r2SCAN predicts that antiperovskite Sr3SnO (+2.4% biaxial strain in (001), no Poisson relaxation) has an E_strained − E_unstrained of 11.14 meV/atom and a ⟨σ∥⟩ (tension positive) of 2.558 GPa.
rSCAN predicts that half-Heusler YNiBi has a computed min. direct gap of 0.979 eV.
PET-OMAD-S (machine-learned potential) predicts that LaAuPb [P6_3mc] has an incompressibility of 61 GPa.
PBEsol predicts that CuAuIn4 [P4/mmm] has a DOS within ~0.2 eV of EF of 0.338 states/eV per atom.